DFT results

r2SCAN run on BaCa2Zn2Cd2 (R-3m) finished: formation energy = -0.24 eV per atom
SevenNet-0 (machine-learned potential) run on Ir1 Mg1 V1 Zn1 (F-43m) finished: formation energy = -0.23 eV per atom
r²SCAN+rVV10 run on Ni2ZnHgGa2 (Pmmm), 1 + 1 superlattice (remark: doubtful: it includes the strain energy of another functional's geometry) finished: formation energy = -0.15 eV per atom
HSE06 run on Al1 Nb1 Ta1 W1 (P4mm), 1 + 1 superlattice (remark: doubtful: it includes the strain energy of another functional's geometry) finished: formation energy = -0.18 eV per atom
r2SCAN run on SrIrRhB2 (F222), 1 + 1 superlattice finished: formation energy = -0.70 eV per atom
LDA run on Hf1 O1 Y3 (Pm-3m) (remark: doubtful: it includes the strain energy of another functional's geometry) finished: formation energy = -1.23 eV per atom
LDA run on IrCoGe (P4/nmm) (remark: doubtful: it includes the strain energy of another functional's geometry) finished: formation energy = -0.06 eV per atom
LDA run on Ca6 Ge1 O2 Sn1 (P4/mmm), 1 + 1 superlattice (remark: doubtful: it includes the strain energy of another functional's geometry) finished: formation energy = -1.81 eV per atom